Computed values

1. PtVTiSe6 (space group #8), free-standing 2D crystal, 1 monolayer: r²SCAN+D3(BJ) magnetization M 0.1 μB/atom
2. Fe2IrRh6 (space group C2/m), (100) surface, 12.4 Å film: PBEsol magnetization M 0.6 μB/atom
3. Co5FeMn6 (space group #71), (001) facet, 5.9 Å thin film: PBEsol magnetization M 1.8 μB/atom
4. Ni4Co2Zr, thin film exposing the (101) face, thickness: approx. 11 Å, indexing: ordered cell: HSE06 magnetization M 0.8 μB/atom
5. FeMnS2 (space group #115), free-standing 2D crystal, 1 monolayer: rVV10 (remark: doubtful) magnetization M 0.3 μB/atom
6. TaNiO4 (space group #109), (110) facet, 7.0 Å thin film: r²SCAN+rVV10 magnetization M 0.2 μB/atom
7. CrNa3SiCO7 (space group #11): r2SCAN magnetization M 0.2 μB/atom
8. CoAs2O6 (space group #162), (10-11) facet, 6.1 Å thin film: PBEsol (remark: not the ground state) magnetization M 0.3 μB/atom
9. Co6BSi2 (space group P-62m): MGGAC magnetization M 0.8 μB/atom
10. SrVZnF6 (space group P312), (11-20) surface, 8.1 Å film: HSE06 magnetization M 0.3 μB/atom
11. Mn2GeO4 (space group Pbam), (010) surface, 4.6 Å film: PBEsol (remark: not the ground state) magnetization M 1.4 μB/atom
12. Ni7Pt5 (space group #12), (001) facet, 16.4 Å thin film: HSE06 (remark: doubtful: the cells may be in different spin or electronic states, so their differences needn't come from the stated change) magnetization M 0.8 μB/atom